orthorhombic RuNiPt4 intermetallic (Amm2)
functional: PET-OMat-S (machine-learned potential)
formation energy: 0.04 eV per atom

monoclinic zirconium niobium molybdenum sulfide ZrNb2MoS8 (Cm)
functional: rev-vdW-DF2
volume: 19.6 Å³ per atom

rhombohedral cadmium titanium silicide CdTi2Si (R-3m)
functional: r2SCAN
reflectance at 589 nm: 51.32 %
refractive index at 589 nm: 2.805
extinction coefficient at 589 nm: 2.927
refractive index at 193 nm: 1.116
extinction coefficient at 193 nm: 2.190

Gd4BiSbO4 (Pmmn), 2 + 2 superlattice
functional: SOGGA
density of states within about 0.4 eV of the Fermi level: 0.137 states/eV per atom
spin polarisation near the Fermi level: -9.04 %
largest spin moment on one atom: 6.771 μB

tetragonal U2AsPS2 (P4/nmm), 2 + 2 superlattice
functional: HSE06
remark: doubtful: it includes the strain energy of another functional's geometry
formation energy: -1.53 eV per atom

tetragonal silver copper gold iodide AgCuAuI4 (I-4)
functional: WC
formation energy: -0.24 eV per atom

orthorhombic Ta2Nb2FePt intermetallic (Cmme), 1 + 1 superlattice
functional: r2SCAN
volume: 16.6 Å³ per atom

monoclinic La2Ni2SnSiN2 (P21/m), 2 + 2 superlattice
functional: PBEsol
volume: 16.3 Å³ per atom